Computed values

Q: What does HSE give for monoclinic CaY2ThTe6 (space group C2/m, #12)?
A: The computed least direct gap is 2.22 eV.

Task: estimate the r2SCAN+rVV10 result for LiMoCl4 (space group P2/c).
Answer: density 3.09 g/cm³ and cohesive energy 3.68 eV/atom